Simulation summary

When CH₃C(CH)OH* on Al/Cu-terminated η2-CuAl(001), Miller indices in the b < c < a setting is calculated with RPBE//rev-vdW-DF2 (remark: the same calculation in rev-vdW-DF2 missed its lab check; some starts fell apart, so it may be short-lived), the formation energy (against CH4(g), H2O(g) and H2(g)) is 3.55 eV.
We ran rev-vdW-DF2 on OH adsorbed on the Rh(211) surface precovered with 9.4 × 10^14 CO/cm² (slab cell with a surface area of 1.07 nm²) (remark: this method missed its lab check on clean surfaces) and found that its formation energy (against H2O(g) and H2(g)) is 0.00 eV and its change in adsorption energy from the clean surface (positive if weaker) is 0.58 eV.
We ran HSE06 on V_O near the Al₂O₃/GaAs(001) interface (As-terminated GaAs) (2.5 Å into the amorphous Al2O3 from interface 1, the upper As-terminated (001) face of GaAs against Al2O3, at a site bonded to 3 Al, Fermi level at the VBM of GaAs, against O2 molecules) (remark: one site in one model; not checked against measurements) and found that its formation energy (charge +1) is 7.10 eV and its formation energy (charge 0) is 6.40 eV.
We ran HSE06 (relaxed in HSE06) on interstitial Cl in amorphous In-Ga oxide (In:Ga = 1:2) (at a site where it rests at charge -1 as a chloride ion, with Cl bonded to Ga at 2.62 Å, In at 2.81 Å, In at 2.83 Å, Fermi level at the conduction band minimum, against ½Cl2) (remark: a learned potential made the glass; not checked against measurements; one site in one model) and found that its formation energy (charge -1) is -0.71 eV.
When CH3CH(CH3)NCHCNCH(CH3)CH3 adsorbed on Co/Si-terminated CoSi2(110) is calculated with optB88-vdW//rev-vdW-DF2 (remark: the same calculation in rev-vdW-DF2 missed its lab check), the formation energy (against CH4(g), NH3(g) and H2(g)) is 5.54 eV.
When atomic C adsorbed on Al-terminated γ-TiAl(110) precovered with 15.3 Al per nm² (1.37 nm² cell) is calculated with RPBE//rev-vdW-DF2 (remark: the same calculation in rev-vdW-DF2 missed its lab check on clean surfaces), the formation energy (against CH4(g) and H2(g)) is 1.74 eV and the change in adsorption energy from the clean surface (positive if weaker) is 0.10 eV.
We ran r²SCAN+rVV10//rev-vdW-DF2 on CH3CH2CH2CH2 adsorbed on Ir(100) (remark: the same calculation in rev-vdW-DF2 missed its lab check) and found that its formation energy (against CH4(g) and H2(g)) is 1.74 eV.
When H interstitial in amorphous In-Nb-O (In:Nb = 5:1) (mean over sites, Fermi level at the conduction band minimum, against ½H₂) is calculated with r2SCAN (remark: a learned potential made the glass; not checked against measurements; single trapped electrons weren't searched, and may be lower in hybrids; some of its traps are shallow in r2SCAN, and may ionise in a larger cell), the formation energy (charge -1) is 0.55 eV.
We ran HISS on In on Si's site near the interface of amorphous SiO2 on amorphous InGaZnO4 (2.1 Å into the amorphous SiO2 from interface 1, at a site bonded to 4 O, Fermi level at the VBM of amorphous InGaZnO4, against tetragonal In and Si) (remark: one site in one model; includes a wider rearrangement of the stack; not converged with the cell's size; its depth differs with its charge; a hybrid's energy for a metal is a doubtful reference; not checked against measurements) and found that its formation energy (charge +1) is 5.93 eV.
We ran r2SCAN on interstitial H near the amorphous SiO₂/β-Ga₂O₃(-201) interface (0.1 Å into the β-Ga2O3 from interface 2, bonded to 1 O at charge +1, bonded to 1 Ga at charge -1, Fermi level at the VBM of β-Ga2O3, against H2 molecules) (remark: one site in one model; its depth differs with its charge; not checked against measurements) and found that its formation energy (charge -1) is 3.02 eV.
We ran HSE06 on near-interfacial O_i defect in an a-HfO₂/a-InGa₃Zn₂O₈ stack (2.5 Å into the amorphous HfO2 from interface 1, bonded to 2 Hf + 1 O at charge +2, bonded to 3 Hf + 1 Zn at charge -2, Fermi level at the VBM of amorphous InGa3Zn2O8, against O2 molecules) (remark: one site in one model; includes a wider rearrangement of the stack; the defect moves or rebonds away from this site; not checked against measurements) and found that its formation energy (charge -2) is 5.82 eV.
We ran r2SCAN on near-interface oxygen vacancy in a-HfO₂/a-In₂O₃ (5.0 Å from interface 1 on the amorphous In₂O₃ side, bonded to 4 In atoms, E_F at the valence-band top of amorphous In₂O₃, relative to molecular O₂) (remark: one site in one model; not checked against measurements) and found that its formation energy (charge 0) is 3.10 eV.
We ran optB88-vdW//rev-vdW-DF2 on AlH(CH3) adsorbed on Al-terminated Al3Ti(110) precovered with 3.6 CH3CH(CH3)O per nm² (1.4 nm² cell) (remark: the same calculation in rev-vdW-DF2 missed its lab check on clean surfaces; the layer rearranges into a higher form than its reference, and a lower one may exist) and found that its formation energy (against Al(s) and CH4(g)) is -0.54 eV and its change in adsorption energy from the clean surface (positive if weaker) is -0.28 eV.
We ran HISS on a germanium vacancy close to the interface between SiO₂ and Si₀.₇₅Ge₀.₂₅(110) strained to the Si lattice constant (interface 1, 4.8 Å into the Si₀.₇₅Ge₀.₂₅, site coordinated by 1 Ge and 3 Si, Fermi level at the valence-band maximum of Si₀.₇₅Ge₀.₂₅, relative to Ge) (remark: one site in one model; the defect moves or rebonds away from this site; its rebonding leaves an atom further out short of a bond; not converged with the cell's size; not checked against measurements) and found that its formation energy (charge -3) is 7.00 eV and its formation energy (charge -4) is 8.57 eV.
We ran HISS on (N₂)_i in amorphous In–Ga–Zn–O (In:Ga:Zn = 2:1:2) (next to a void, where at charge 0 it settles as molecular N₂, both N atoms lacking metal bonds, Fermi level at the bottom of the conduction band, N₂ gas as the reference state) (remark: a learned potential made the glass; not checked against measurements; without dispersion; one site in one model; includes a lasting rearrangement of the glass) and found that its formation energy (charge 0) is 1.74 eV.
We ran HSE06 on a vacancy on the Ge site near the interface of SiO₂ and relaxed Si₀.₂₅Ge₀.₇₅ (001) (interface 2, 6.1 Å into the Si₀.₂₅Ge₀.₇₅, site coordinated by 3 Ge and 1 Si, Fermi level at the valence-band maximum of Si₀.₂₅Ge₀.₇₅, relative to Ge) (remark: one site in one model; a nearby site is lower; a lower state of another sort isn't counted; not checked against measurements) and found that its formation energy (charge -2) is 4.35 eV.